First-principles data

At the GGA-PBEsol level, La4PAsSb2 (P2/m) (+0.5% uniaxial strain along [001]) shows a lowest Γ-point phonon frequency excluding acoustic modes (imaginary reported as negative) of 68.20 cm-1.

At the HLE16 level, gray elemental selenium shows a computed VBM–CBM gap of 1.22 eV. In the lab, it shows a band gap of 1.8 eV (grey (trigonal)).

At the PET-MAD-S 1.6 (machine-learned potential) level, Zn3AgSc3Si2 (P-62m) shows an elastic stiffness c44 of 77.29 GPa, a ν (Hill average) of 0.244, a polycrystalline longitudinal elastic wave velocity v_l of 5.637 km s⁻¹, a transverse wave speed c_T in a polycrystalline solid of 3.281 km s⁻¹ and a Debye temperature Θ_D from the average sound velocity of 422.4 K.

According to LDA, MgCd2S3 (P3m1) (-2% biaxial strain in the (0001) plane) has a mean atomic volume of 22.8 Å³/atom.